Task: estimate the HSE06 result for Li on Ca's site in Ca2Ge (space group Pnma) (site 4c at 0.15 0.25 0.58).
Answer: acceptor ionization energy (1−/0) 0.00 eV and (1−/0) level's depth below the conduction band minimum 0.74 eV